First-principles data

When Na<sub>2</sub>Li<sub>2</sub>ZrO<sub>4</sub> (C2/m, #12) is calculated with hybrid DFT (HSE06), the mean interatomic distance between oxygen and its 3 nearest neighbouring atoms is 2.022 Å.
When Mn<sub>2</sub>CoS<sub>5</sub>O (Cm, #8) is calculated with r2SCAN+rVV10, the mean interatomic distance between oxygen and its 3 nearest neighbouring atoms is 1.956 Å and the mean interatomic distance between sulfur and its 3 nearest neighbouring atoms is 2.296 Å.